DFT results

With r²SCAN molecular dynamics, we obtain for the recoil ejection of F from the surface of fluorine-modified monolayer MoS₂ with 1.4 F per nm² (F recoil perpendicular to and away from the surface, outermost site, 1 F–S surface bond, cell area 1.40 nm², 0 K) (remark: not checked against measurements) an outward kinetic energy of escaped fluorine (estimated, 2.715 eV recoil) of 0.14 eV and an outward kinetic energy of escaped fluorine (estimated, 3.685 eV recoil) of 1.14 eV.